DFT results

| Crystal | System | Method | Remark | Result |
|---|---|---|---|---|
| α-cristobalite SiO2(101) with 4.9 ≡Si-OH per nm² (one OH per surface Si bearing it) | etch step (*O)3Si(OH) + HF(g) → (*O)2SiF(OH) + *OH (HF breaking the Si-O back bond, with a neighbouring group of the surface as the proton's relay), cell area 1.63 nm² | HSE06-D3(BJ)//r2SCAN+rVV10 | not checked against measurements | adsorption energy before reaction (negative if bound) -0.67 eV; reaction energy (from the separated reactants to the product) 0.28 eV; reaction energy (from the separated reactants to the product, at the best site found) -0.34 eV |
| otherwise H-covered Si(001)-2×1 with rebonded SB steps | reaction GeH3C4H9(g) → GeH2C4H9* + H* (dissociative adsorption) at two neighbouring rebonded atoms at a step's foot (bare Si and bare Si), 4.73 nm² cell | rev-vdW-DF2//r2SCAN+rVV10 | not checked against measurements | adsorption energy before reaction (negative if bound) -0.82 eV; reaction energy (from the separated reactants to the product) -2.82 eV |